Computed values

Formula  Symmetry  Case  Method  Remark  Result  lab value
Ca and Nb co-doped wurtzite GaN (16.7% and 8.33% of cation sites, respectively)  -  stress-free, one quasi-random Ga36Ca8Nb4N48 cell  DFT-LDA  not checked against measurements  lattice constant a 3.274 Å; lattice constant c 5.227 Å  -
layered hexagonal (held flat) Al0.67Sc0.33N with O on 12.5% of the anion sites and compensating vacancies on 4.17% of the cation sites  -  stress-free, one quasi-random Al30Sc16N42O6 cell  r2SCAN meta-GGA  not checked against measurements  lattice constant a 3.433 Å; lattice constant c 4.279 Å  -
Lu3BC3  Cmcm  axes a < b < c  r2SCAN meta-GGA  -  lattice constant a 4.957 Å; lattice constant b 4.981 Å; lattice constant c 15.669 Å  -
B2 PdCu  Pm-3m  -  r2SCAN meta-GGA  -  lattice constant a 2.9798 Å  a = 2.995 Å (CsCl type (B2))
La-substituted Al0.75Sc0.25N in the layered hexagonal phase, kept flat, with La at 2.08% cation-site occupancy  -  stress-free, one quasi-random Al35Sc12LaN48 cell  DFT-LDA  not checked against measurements  lattice constant a 3.396 Å; lattice constant c 4.237 Å  -
perovskite SrTiO3 with 3 Ba for Sr in 4 formula units  -  lowest arrangement found, (110) film at +2% biaxial strain, space group Pm, pseudocubic axes a ≤ b  DFT-LDA  not checked against measurements; for one orientation of the dopants  lattice constant a 3.944 Å; lattice constant b 3.944 Å; lattice constant c 4.003 Å; volume per formula unit 62.25 Å³; mean bond angle at the anions that join octahedra 172.4 degrees; largest deviation of a cell angle from 90° 1.7 degrees  -
Zn and Zr co-doped wurtzite AlN (16.7% and 16.7% of cation sites, respectively)  -  stress-free, one quasi-random Al32Zn8Zr8N48 cell  HSE06 hybrid DFT  not checked against measurements  lattice constant a 3.225 Å; lattice constant c 5.056 Å  -
CaTiO3 (perovskite, 8 f.u.) with 1 N-for-O and 1 F-for-O substitutions  -  lowest arrangement found, stress-free, space group P1, pseudocubic axes a ≤ b ≤ c  r²SCAN+rVV10  not checked against measurements  lattice constant a 3.798 Å; lattice constant b 3.808 Å; lattice constant c 3.850 Å; volume per formula unit 55.68 Å³; mean bond angle at the anions that join octahedra 153.8 degrees; largest deviation of a cell angle from 90° 1.0 degrees  -
cubic rocksalt (B1) AlN with 16.7% yttrium substitution on the cation sublattice  -  stress-free, one quasi-random Al40Y8N48 cell  DFT-LDA  not checked against measurements  lattice constant a 4.196 Å  -
perovskite RbTaO3  -  stress-free, space group Amm2, pseudocubic axes a ≤ b ≤ c  r²SCAN+rVV10  one mode may be slightly unstable  lattice constant a 4.018 Å; lattice constant b 4.035 Å; lattice constant c 4.040 Å; volume per formula unit 65.50 Å³  -
charge-compensated La/Gd co-doped polar orthorhombic Hf0.5Zr0.5O2 (Pca2_1) with La on 3.12% and Gd on 3.12% of cation sites and vacancies on 1.56% of O sites  -  stress-free, one quasi-random Hf15Zr15LaGdO63 cell  r2SCAN meta-GGA  not checked against measurements  lattice constant a 5.287 Å; lattice constant b 5.071 Å; lattice constant c 5.114 Å  -
Ruddlesden-Popper Ba4Hf3O10  -  stress-free, space group I4/mmm, the ideal Ruddlesden-Popper cell's axes a ≤ b  GGA-PBEsol  its symmetry isn't settled  lattice constant a 4.158 Å; lattice constant b 4.158 Å; lattice constant c 29.940 Å; volume per formula unit 258.77 Å³  -
rutile-structured TiO2  -  (110) film strained 50% of the way to the lattice of SnO2, space group Ima2, the ideal rutile cell's axes a ≤ b  r²SCAN+rVV10  not checked against measurements  lattice constant a 4.586 Å; lattice constant b 4.586 Å; lattice constant c 3.076 Å; volume per formula unit 32.33 Å³; largest deviation of a cell angle from 90° 2.0 degrees  -
rhombohedral Ni3AuSi6  R-3m, no. 166  -  r2SCAN meta-GGA  -  lattice constant a (hexagonal axes) 3.749 Å; lattice constant c (hexagonal axes) 33.662 Å  -
lithium and niobium co-doped GaN, hexagonal BN-like polymorph with planarity enforced, 12.5% and 12.5% of cation sites respectively  -  stress-free, one quasi-random Ga36Li6Nb6N48 cell  GGA-PBEsol  not checked against measurements  lattice constant a 3.354 Å; lattice constant c 4.655 Å  -
polar orthorhombic (Pca21) Hf0.5Zr0.5O2 with Mg on 3.12% of the cation sites and compensating vacancies on 1.56% of the O sites  -  (001) film at 0% biaxial strain, one quasi-random Zr16Hf15MgO63 cell  r2SCAN meta-GGA  not checked against measurements  lattice constant a 5.258 Å; lattice constant b 5.049 Å; lattice constant c 5.089 Å  -